Calculated properties

* tetragonal CaLa2In2 (space group No. 127): r2SCAN electronic density of states at the Fermi level N(EF) 0.74 per eV per atom
* Hf2AuB2 (space group Cmmm): r2SCAN electronic density of states at the Fermi level N(EF) 0.37 per eV per atom
* orthorhombic Sc2MgAl5 (space group No. 38): r2SCAN electronic density of states at the Fermi level N(EF) 0.32 per eV per atom
* tetragonal zirconium silicon selenide (space group No. 129): r2SCAN electronic density of states at the Fermi level N(EF) 0.083 per eV per atom
* orthorhombic La4Rh3Ga (space group No. 25): r2SCAN electronic density of states at the Fermi level N(EF) 0.58 per eV per atom
* monoclinic GaZr5S8 (space group No. 12): r2SCAN electronic density of states at the Fermi level N(EF) 0.55 per eV per atom
* monoclinic Mn4Pd5Pt (space group No. 12): r2SCAN electronic density of states at the Fermi level N(EF) 0.34 per eV per atom
* monoclinic La8Ag2In (space group No. 12): r2SCAN electronic density of states at the Fermi level N(EF) 1.10 per eV per atom